Calculated properties

Ga2B2AsP3 in Pm, no. 6; r2SCAN; average distance from the Ga site to its 4 nearest neighbors 2.318 Å
MgCN2 in R-3m, +1% uniaxial strain along [0001], other dimensions held; GW (G0W0 from r2SCAN); calculated energy gap 6.43 eV
ZrMoSe3Te in P3m1, no. 156, [1-100]–[0001] shear strain: +4.5%; HSE06; calculated energy gap 0.00 eV
Pb2TiSe2S2 in Fmm2, on the lattice of Cd2TiSe2S2; HSE06; calculated energy gap 0.00 eV
Mg4TaNbN6 in C2, no. 5; SevenNet-l3i5 (machine-learned potential); volume 10.7 Å3/atom
In2Al2N3P in P3m1, no. 156; PBEsol; mean density of states in a window of roughly ±0.2 eV centred on EF 0.208 states/eV per atom
CaLa2Zn3 in P4/mmm, no. 123; r2SCAN; mean density of states in a window of roughly ±0.2 eV centred on EF 0.754 states/eV per atom
Zr4PtCu in Cmmm, no. 65; r2SCAN+rVV10; formation enthalpy -0.45 eV/atom
Ba3Sr2SnS6 in C2, no. 5; r2SCAN (remark: without LO-TO splitting); highest-frequency Γ mode without LO–TO splitting 242 cm⁻¹
HgZn3Se4 in P-43m, no. 215; PBEsol (remark: without LO-TO splitting); highest-frequency Γ mode without LO–TO splitting 211 cm⁻¹
NbPtIn in F-43m, no. 216; PBEsol; volume 19.8 Å3/atom
zinc-blende GaN in F-43m, -1.5% uniaxial strain along [111]; PBEsol on HSE06 bands with spin–orbit coupling; directionally averaged electron mobility at 300 K 2010 cm2/V·s; longitudinal electron mobility (parallel to stress, 300 K) 1888 cm2/V·s; mean transverse electron mobility (⊥ to the loading axis, 300 K) 2071 cm2/V·s; isotropically averaged hole mobility (T = 300 K) 157.2 cm2/V·s; hole mobility parallel to the applied stress at 300 K 358.0 cm2/V·s; mean hole mobility transverse to the applied stress at 300 K 56.85 cm2/V·s; vs experiment: GaN (zincblende, F-43m): hole mobility = 350 cm²/(V s) (300 K, p-type, acceptor concentration 1e13 cm-3); unstrained GaN (β, F-43m): electron mobility = 760 cm²/(V s) (300 K)
Sc2Ni8AlIn in Immm, no. 71; HSE06; incompressibility 145 GPa
LaSe2 in P21/c, no. 14; PET-OMat-S (machine-learned potential); lattice thermal conductivity at 300 K, averaged over x, y and z 1.954 W/m·K; lattice thermal conductivity (κxx + κyy + κzz)/3 at 300 K with one isotope per element 1.978 W/m·K
Ba3In4O9 in R-3; HSE06; calculated energy gap 3.08 eV
MoMn2Pt in C2/m, no. 12; SOGGA11; mean density of states in a window of roughly ±0.4 eV centred on EF 1.004 states/eV per atom; DOS spin polarization near EF -14.85 %; highest spin moment of any atom 0.950 Bohr magnetons